[DFT (PBEsol)] MgAl₂ZrO₆ (Imm2): formation energy = -3.10 eV per atom
[PET-OMat-S (machine-learned potential)] BaPb₂S₃ (P3̄m1): formation energy = -1.05 eV per atom